Simulation summary

## baddeleyite-type hafnium dioxide, H_i-W_Hf pair, total spin moment of 1 μB in the -2 charge state and 0 μB in the -3 charge state
HSE06 results
remark: such energies were too low in their lab check
vertical photoionisation energy for electron release from charge state -3: 1.40 eV